GeZr2 in I4/mcm, (001) surface plane | r2SCAN meta-GGA | surface energy σ 2.01 J/m2